Simulation summary

## HfGeSi2Te8 (space group #156)
r2SCAN meta-GGA results
remark: doubtful: the result may have an error that comes from the set-up or the analysis
first-shell ⟨d⟩ at the Te site: 2.602 angstrom